DFT results

Q: What does DFT-r2SCAN give for ScHf$_5$Pd$_{16}$Si$_7$ (Pmm2)?
A: The computed band gap is 0.00 eV.

Task: estimate the HSE06+D3 result for GaNHF (P$\bar{3}$m1).
Answer: computed band gap 4.08 eV